Computed values

At the r²SCAN level, Sr₅Mg₃ (P4/mmm) shows an ε″ (interband, 3 eV) of 4.1 and an ε″ (interband, 5 eV) of 1.3. According to r²SCAN, ScCoGa2 (Cmcm) has an ε″ (interband, 3 eV) of 13 and an ε″ (interband, 5 eV) of 10.